[rev-vdW-DF2] Mg2 S3 Sc2 Te2 (P-3m1, No. 164): V/N = 26 Å³ per atom
[r²SCAN] In5 Ti4 Zn1 (P4/mmm, No. 123): V/N = 19 Å³ per atom